Calculated properties

According to r2SCAN+D3(BJ)-ATM, F substituting for O (site 3 of 4) in SrB4O7 (Pmn21) (1 in 28) (remark: doubtful: it includes the strain energy of another functional's geometry) has an energy of substitution of 3.96 eV.